Q: What does r2SCAN give for an In atom (with a share of the trapped electrons; neighbours O at 2.14, 2.20 and 2.38 Å; nearest metal Zn at 2.75 Å; 3.74 Å from the defect) at an O vacancy holding one H (charge -1; as H on metal; the missing O was bonded to 2 In and 1 Ga; nearest metals Ga at 1.7 Å, In at 1.9 Å, Ga at 3.3 Å, Zn at 3.6 Å and In at 3.7 Å) in amorphous InGaZnO4 of low density (4.75 g/cm³) (remark: not checked against measurements; a learned potential made the glass; it may ionize in a larger cell; metals trap two of the electrons, and in HSE06 such forms are almost never as stable as charge +1; without the cell's charged background, about 0.2 eV higher per unit of positive charge; with the core hole its sign may differ)?
A: The ΔE_B(In 1s, initial state) with respect to the pristine-film In average is -0.61 eV and the initial-state In 1s core-level binding energy shift relative to the same atom in the defect-free structure is -0.48 eV.

Task: estimate the r2SCAN result for an In atom (bonded to 6 O; 3.98 Å from the defect) at interstitial H (charge -1; as a hydroxyl; nearest metals In at 2.6 Å, In at 2.6 Å, In at 2.8 Å, In at 2.9 Å and In at 3.0 Å) in In-Ga-Zn oxide (amorphous, 10:1:1 metal atomic ratio) (remark: not checked against measurements; a learned potential made the glass; it may ionize in a larger cell; metals trap two of the electrons, and in HSE06 such forms are almost never as stable as charge +1; includes a lasting rearrangement of the glass; without the cell's charged background, about 0.2 eV higher per unit of positive charge; with the core hole its sign may differ).
Answer: ΔE_B(In 1s, initial state) with respect to the pristine-film In average -0.60 eV and initial-state In 1s core-level binding energy shift relative to the same atom in the defect-free structure -0.14 eV

Task: estimate the r2SCAN result for an In atom (bonded to 5 O; 3.29 Å from the defect) at an O vacancy (charge 0; the missing O was bonded to 3 In and 1 Zn; nearest metals In at 1.8 Å, Zn at 2.4 Å, In at 2.6 Å, In at 2.7 Å and In at 3.0 Å) in amorphous In-Zn oxide (In:Zn = 5:1) (remark: not checked against measurements; a learned potential made the glass; it may ionize in a larger cell; with the core hole its sign may differ).
Answer: ΔE_B(In 1s, initial state) with respect to the pristine-film In average 0.28 eV and initial-state In 1s core-level binding energy shift relative to the same atom in the defect-free structure 0.02 eV

Task: estimate the r2SCAN result for an In atom (with a share of the trapped electrons; neighbours O at 2.20, 2.21, 2.32 and 2.32 Å; nearest metal Zn at 2.87 Å; 1.9 Å from the defect) at an O vacancy (charge 0; the missing O was bonded to 1 In and 3 Zn; nearest metals Zn at 1.7 Å, In at 1.9 Å, Zn at 1.9 Å, Zn at 2.2 Å and Zn at 3.0 Å) in amorphous In-Zn mixed oxide with a molar In-to-Zn ratio of 1:3 (remark: not checked against measurements; a learned potential made the glass; it may ionize in a larger cell; with the core hole its sign may differ).
Answer: ΔE_B(In 1s, initial state) with respect to the pristine-film In average 0.16 eV and initial-state In 1s core-level binding energy shift relative to the same atom in the defect-free structure 0.03 eV

Q: What does r2SCAN give for an In atom (bonded to 6 O; 3.79 Å from the defect) at an O vacancy (charge +2; the missing O was bonded to 3 In and 1 Ga; nearest metals In at 2.1 Å, In at 2.5 Å, In at 2.5 Å, Ga at 2.8 Å and Ga at 3.7 Å) in amorphous In-Ga-Zn oxide (In:Ga:Zn = 3:2:1) (remark: not checked against measurements; a learned potential made the glass; without the cell's charged background, about 0.2 eV higher per unit of positive charge; with the core hole its sign may differ)?
A: The ΔE_B(In 1s, initial state) with respect to the pristine-film In average is 0.05 eV and the initial-state In 1s core-level binding energy shift relative to the same atom in the defect-free structure is 0.04 eV.

Task: estimate the r2SCAN result for an In atom (bonded to 5 O; 3.86 Å from the defect) at interstitial H (charge -1; as a hydroxyl; nearest metals In at 2.7 Å, In at 2.7 Å, In at 2.9 Å, In at 3.1 Å and Zn at 3.1 Å) in amorphous In-Zn mixed oxide with a molar In-to-Zn ratio of 1:1 (remark: not checked against measurements; a learned potential made the glass; it may ionize in a larger cell; metals trap two of the electrons, and in HSE06 such forms are almost never as stable as charge +1; includes a lasting rearrangement of the glass; without the cell's charged background, about 0.2 eV higher per unit of positive charge; with the core hole its sign may differ).
Answer: ΔE_B(In 1s, initial state) with respect to the pristine-film In average 0.18 eV and initial-state In 1s core-level binding energy shift relative to the same atom in the defect-free structure 0.03 eV

Task: estimate the r2SCAN result for an In atom (bonded to 5 O; 2.70 Å from the defect) at interstitial H (charge -1; as a hydroxyl; nearest metals In at 2.7 Å, In at 2.7 Å, In at 2.7 Å, Ga at 2.8 Å and In at 3.2 Å) in amorphous In-Ga mixed oxide with a molar In-to-Ga ratio of 3:1 (remark: not checked against measurements; a learned potential made the glass; metals trap two of the electrons, and in HSE06 such forms are almost never as stable as charge +1; includes a lasting rearrangement of the glass; without the cell's charged background, about 0.2 eV higher per unit of positive charge; with the core hole its sign may differ).
Answer: ΔE_B(In 1s, initial state) with respect to the pristine-film In average 0.06 eV and initial-state In 1s core-level binding energy shift relative to the same atom in the defect-free structure 0.45 eV

Task: estimate the r2SCAN result for an In atom (bonded to 4 O; 3.99 Å from the defect) at an O vacancy holding one H (charge -1; as H on metal; the missing O was bonded to 2 In and 1 Ga; nearest metals In at 1.9 Å, In at 2.1 Å, Ga at 2.9 Å, In at 3.1 Å and Ga at 3.2 Å) in amorphous In-Ga-Zn oxide (In:Ga:Zn = 4:2:3) (remark: not checked against measurements; a learned potential made the glass; it may ionize in a larger cell; metals trap two of the electrons, and in HSE06 such forms are almost never as stable as charge +1; includes a lasting rearrangement of the glass; without the cell's charged background, about 0.2 eV higher per unit of positive charge; with the core hole its sign may differ).
Answer: ΔE_B(In 1s, initial state) with respect to the pristine-film In average 0.33 eV and initial-state In 1s core-level binding energy shift relative to the same atom in the defect-free structure -0.03 eV

Q: What does r2SCAN give for an In atom (with a share of the trapped electrons; neighbours O at 2.07, 2.20, 2.28 and 2.44 Å; nearest metal Ga at 2.57 Å; 2.84 Å from the defect) at interstitial H (charge -1; as a hydroxyl; nearest metals Ga at 2.4 Å, Ga at 2.5 Å, Zn at 2.6 Å, Zn at 2.7 Å and In at 2.8 Å) in In-Ga-Zn oxide (amorphous, 1:3:2 metal atomic ratio) (remark: not checked against measurements; a learned potential made the glass; metals trap two of the electrons, and in HSE06 such forms are almost never as stable as charge +1; without the cell's charged background, about 0.2 eV higher per unit of positive charge; with the core hole its sign may differ)?
A: The ΔE_B(In 1s, initial state) with respect to the pristine-film In average is 0.24 eV and the initial-state In 1s core-level binding energy shift relative to the same atom in the defect-free structure is 0.27 eV.

Q: What does r2SCAN give for an In atom (neighbours O at 2.05, 2.09, 2.23, 2.23, 2.27 and 2.47 Å; nearest metal Ga at 3.23 Å) in In-Ga-Zn oxide (amorphous, 3:1:1 metal atomic ratio) (non-defective cell, melt-quench realization 4) (remark: not checked against measurements; a learned potential made the glass)?
A: The ΔE_B(In 1s, initial state) with respect to the pristine-film In average is -0.03 eV.

Task: estimate the r2SCAN result for an In atom (bonded to 6 O; 3.07 Å from the defect) at interstitial H (charge +1; as a hydroxyl; nearest metals In at 2.6 Å, In at 2.7 Å, In at 2.8 Å, In at 2.9 Å and In at 3.1 Å) in amorphous In2O3 (remark: not checked against measurements; a learned potential made the glass; without the cell's charged background, about 0.2 eV higher per unit of positive charge; with the core hole its sign may differ).
Answer: ΔE_B(In 1s, initial state) with respect to the pristine-film In average 0.17 eV and initial-state In 1s core-level binding energy shift relative to the same atom in the defect-free structure 0.16 eV

Task: estimate the r2SCAN result for an In atom (bonded to 5 O; 2.12 Å from the defect) at an O vacancy (charge +2; the missing O was bonded to 4 In; nearest metals In at 1.7 Å, In at 2.1 Å, In at 2.3 Å, In at 2.5 Å and Zn at 3.2 Å) in In-Ga-Zn oxide (amorphous, 5:1:6 metal atomic ratio) (remark: not checked against measurements; a learned potential made the glass; includes a lasting rearrangement of the glass; without the cell's charged background, about 0.2 eV higher per unit of positive charge; with the core hole its sign may differ).
Answer: ΔE_B(In 1s, initial state) with respect to the pristine-film In average 0.54 eV and initial-state In 1s core-level binding energy shift relative to the same atom in the defect-free structure 0.28 eV

Task: estimate the r2SCAN result for an In atom (with a share of the trapped electrons; neighbours O at 2.16, 2.17 and 2.32 Å; nearest metal In at 2.93 Å; 1.85 Å from the defect) at an O vacancy (charge 0; the missing O was bonded to 2 In and 1 Ga; nearest metals In at 1.8 Å, In at 2.3 Å, Ga at 3.0 Å, Ga at 3.1 Å and Ga at 3.3 Å) in amorphous In-Ga mixed oxide with a molar In-to-Ga ratio of 1:1 (remark: not checked against measurements; a learned potential made the glass; with the core hole its sign may differ).
Answer: ΔE_B(In 1s, initial state) with respect to the pristine-film In average 0.17 eV and initial-state In 1s core-level binding energy shift relative to the same atom in the defect-free structure 0.00 eV

Task: estimate the r2SCAN result for an In atom (bonded to 6 O; 3.03 Å from the defect) at interstitial H (charge -1; as a hydroxyl; nearest metals Zn at 2.5 Å, Ga at 2.8 Å, In at 2.8 Å, In at 3.0 Å and In at 3.0 Å) in In-Ga-Zn oxide (amorphous, 2:1:1 metal atomic ratio) (remark: not checked against measurements; a learned potential made the glass; it may ionize in a larger cell; metals trap two of the electrons, and in HSE06 such forms are almost never as stable as charge +1; without the cell's charged background, about 0.2 eV higher per unit of positive charge; with the core hole its sign may differ).
Answer: ΔE_B(In 1s, initial state) with respect to the pristine-film In average -0.37 eV and initial-state In 1s core-level binding energy shift relative to the same atom in the defect-free structure 0.05 eV

Task: estimate the r2SCAN result for an In atom (with a share of the trapped electrons; neighbours O at 2.13, 2.13, 2.22, 2.52 and 2.63 Å; nearest metal In at 3.15 Å; 1.77 Å from the defect) at an O vacancy (charge 0; the missing O was bonded to 3 In; nearest metals In at 1.8 Å, In at 1.8 Å, In at 2.1 Å, Ga at 3.6 Å and Zn at 3.7 Å) in amorphous In-Ga-Zn oxide (In:Ga:Zn = 3:1:2) (remark: not checked against measurements; a learned potential made the glass; with the core hole its sign may differ).
Answer: ΔE_B(In 1s, initial state) with respect to the pristine-film In average 0.27 eV and initial-state In 1s core-level binding energy shift relative to the same atom in the defect-free structure 0.42 eV

Task: estimate the r2SCAN result for an In atom (bonded to 5 O; 2.56 Å from the defect) at interstitial H (charge -1; as H on metal; nearest metals In at 1.9 Å, In at 2.2 Å, In at 2.5 Å, In at 2.6 Å and Zn at 3.2 Å) in amorphous In-Ga-Zn oxide (In:Ga:Zn = 4:1:1) (remark: not checked against measurements; a learned potential made the glass; usually not the lowest form at this charge; includes a lasting rearrangement of the glass; without the cell's charged background, about 0.2 eV higher per unit of positive charge; with the core hole its sign may differ).
Answer: ΔE_B(In 1s, initial state) with respect to the pristine-film In average -0.12 eV and initial-state In 1s core-level binding energy shift relative to the same atom in the defect-free structure 0.00 eV